DFT results

Compound & Space group & Case & Method & Remark & Result \\
\hline
Mn₂CoIn & F4̄3m & biaxial ε∥ = +2.4%, (001) plane & PET-OMat-S (machine-learned potential) & - & total energy per atom referenced to zero strain 2.735 meV atom⁻¹; average in-plane stress (tensile positive) 1.927 GPa \\
In4SiS4 & Cc & -2% uniaxial strain along [010] & SevenNet-l3i5 (machine-learned potential) & - & total energy per atom referenced to zero strain 0.453 meV atom⁻¹; axial stress under uniaxial loading (tensile positive) -0.273 GPa \\
Pt5Cu2Al7 & Cmmm & -0.8% biaxial strain in the (001) plane & SOGGA & doubtful & total energy per atom referenced to zero strain 1.112 meV atom⁻¹ \\
NbSe₂Cl₂ & - & 2D sheet, uniaxial strain of -1% in the sheet plane, transverse to the shortest primitive vector & DFT (r2SCAN) & - & total energy per atom referenced to zero strain 0.737 meV atom⁻¹; in-plane uniaxial stress (+ tensile, − compressive) -0.563 N/m \\
KMgBiI₆ & P312 & biaxial ε∥ = +1%, (0001) plane & DFT-PBEsol & - & total energy per atom referenced to zero strain 0.651 meV atom⁻¹; average in-plane stress (tensile positive) 0.249 GPa \\
Pb₆SSeTe₄ & Cm & biaxial ε∥ = -3%, (100) plane & r²SCAN+rVV10 & - & total energy per atom referenced to zero strain 24.90 meV atom⁻¹; average in-plane stress (tensile positive) -4.549 GPa \\
enargite-type copper selenophosphate & - & +1% [100] uniaxial strain & DFT-PBEsol & - & total energy per atom referenced to zero strain 0.444 meV atom⁻¹; axial stress under uniaxial loading (tensile positive) 0.773 GPa \\
Ti8C2N3 & C2/m & +0.75% biaxial strain in the (001) plane & GFN1-xTB (tight binding) & - & total energy per atom referenced to zero strain 1.648 meV atom⁻¹; average in-plane stress (tensile positive) 2.508 GPa \\
FeIrPt6 & I4/mmm & +2% biaxial strain in the (001) plane, other dimensions held & PET-OMat-S (machine-learned potential) & - & total energy per atom referenced to zero strain 15.36 meV atom⁻¹; average in-plane stress (tensile positive) 8.478 GPa \\
Mg₂Hg₆S₅Se₃ & P3m1 & biaxial ε∥ = +1.2%, (112̄0) plane & MACE-MPA-0+D3(BJ) (machine-learned potential) & - & total energy per atom referenced to zero strain 1.511 meV atom⁻¹; average in-plane stress (tensile positive) 0.783 GPa \\
A15 Cr₃Ge & - & biaxial ε∥ = -3%, (111) plane & PET-OMAD-S (machine-learned potential) & - & total energy per atom referenced to zero strain 30.48 meV atom⁻¹; average in-plane stress (tensile positive) -14.85 GPa \\
V2WSi6 & C222 & -2% uniaxial strain along [001] & DFT (r2SCAN) & doubtful & total energy per atom referenced to zero strain 7.054 meV atom⁻¹ \\
delafossite copper gallium oxide & - & strained +1.12% in shear between [11̄00] and [0001] & PET-MAD-S 1.6 (machine-learned potential) & - & total energy per atom referenced to zero strain 0.142 meV atom⁻¹; shear stress 0.384 GPa \\
Cs3NaTe4 & Immm & -0.8% uniaxial strain along [001] & DFT-PBEsol & - & total energy per atom referenced to zero strain 0.243 meV atom⁻¹; axial stress under uniaxial loading (tensile positive) -0.177 GPa \\
Ti₂HfMoC₄ & C2/m & biaxial ε∥ = +0.75%, (001) plane & CHGNet 0.3.0 (machine-learned potential) & - & total energy per atom referenced to zero strain 1.499 meV atom⁻¹; average in-plane stress (tensile positive) 2.922 GPa \\
magnesium aluminum oxide & R3m & -3.6% [112̄0] uniaxial strain & PET-OMat-S (machine-learned potential) & - & total energy per atom referenced to zero strain 11.23 meV atom⁻¹; axial stress under uniaxial loading (tensile positive) -10.51 GPa \\
TiVN₂ & R3̄m & -2.25% biaxial strain in (0001), no Poisson relaxation & PET-OMat-S (machine-learned potential) & - & total energy per atom referenced to zero strain 19.10 meV atom⁻¹; average in-plane stress (tensile positive) -15.60 GPa \\
Ga₆AlBN₄As₄ & P1 & biaxial ε∥ = -1.5%, (001) plane & vdW-DF2 & doubtful: this method may have relaxed the cell to another structure than the given one & total energy per atom referenced to zero strain 4.394 meV atom⁻¹; average in-plane stress (tensile positive) -2.631 GPa \\
Pb₂CdS₃ & I4/mmm & +1.5% biaxial strain in (110), no Poisson relaxation & SevenNet-0 (machine-learned potential) & - & total energy per atom referenced to zero strain 3.187 meV atom⁻¹; average in-plane stress (tensile positive) 1.232 GPa \\
Ga₅N₂P₂As & Imm2 & uniaxial [010] strain of +2%, laterally clamped & DFT-PBEsol & - & total energy per atom referenced to zero strain 4.020 meV atom⁻¹; axial stress under uniaxial loading (tensile positive) 3.857 GPa \\
In2GaAlSb4 & Amm2 & +1% biaxial strain in the (001) plane & DFT-PBEsol & - & total energy per atom referenced to zero strain 1.295 meV atom⁻¹; average in-plane stress (tensile positive) 0.659 GPa \\
K2MnCl4Br2 & I4/mmm & -1.2% uniaxial strain along [001] & MACE-MPA-0 (machine-learned potential) & - & total energy per atom referenced to zero strain 0.172 meV atom⁻¹; axial stress under uniaxial loading (tensile positive) -0.161 GPa \\
Sr5Ag & P4/mmm & +2% biaxial strain in the (100) plane, other dimensions held & HISS & doubtful & total energy per atom referenced to zero strain 4.161 meV atom⁻¹ \\
Ge₂Bi₂S₅ & P3̄m1 & +2.4% biaxial strain in (0001), no Poisson relaxation & DFT (LDA) & - & total energy per atom referenced to zero strain 10.09 meV atom⁻¹; average in-plane stress (tensile positive) 3.065 GPa \\
Mo2S3 & P21/m & +1.5% biaxial strain in the (001) plane & DFT (r2SCAN) & - & total energy per atom referenced to zero strain 3.919 meV atom⁻¹; average in-plane stress (tensile positive) 2.688 GPa \\
C₄H₇BrINTe₂ & Cc & uniaxial [001] strain of +2%, laterally clamped & hybrid DFT (HSE06) & - & total energy per atom referenced to zero strain 0.169 meV atom⁻¹; axial stress under uniaxial loading (tensile positive) 0.119 GPa \\
Sr₂Au₃AlGe₄ & P4̄m2 & +0.8% [001] uniaxial strain & SevenNet-0 (machine-learned potential) & - & total energy per atom referenced to zero strain 0.167 meV atom⁻¹; axial stress under uniaxial loading (tensile positive) 0.309 GPa \\
HfNi₂Si₂ & I4/mmm & +0.5% [110] uniaxial strain & PET-OMAD-S (machine-learned potential) & - & total energy per atom referenced to zero strain 0.149 meV atom⁻¹; axial stress under uniaxial loading (tensile positive) 0.705 GPa \\
SrFe2Se4 & I4/m & +0.8% biaxial strain in the (001) plane & SevenNet-0 (machine-learned potential) & - & total energy per atom referenced to zero strain 0.468 meV atom⁻¹; average in-plane stress (tensile positive) 0.385 GPa \\
KC₂N₂I & C2/m & +2% [010] uniaxial strain & DFT-PBEsol & - & total energy per atom referenced to zero strain 0.189 meV atom⁻¹; axial stress under uniaxial loading (tensile positive) 0.153 GPa \\
Ge₂STe & R3m & biaxial ε∥ = -0.75%, (0001) plane & optB86b-vdW & - & total energy per atom referenced to zero strain 0.864 meV atom⁻¹; average in-plane stress (tensile positive) -0.762 GPa \\
Hg₂Cd₃Se₄Te & Imm2 & biaxial ε∥ = +2%, (100) plane & MACE-MPA-0 (machine-learned potential) & - & total energy per atom referenced to zero strain 4.966 meV atom⁻¹; average in-plane stress (tensile positive) 1.250 GPa \\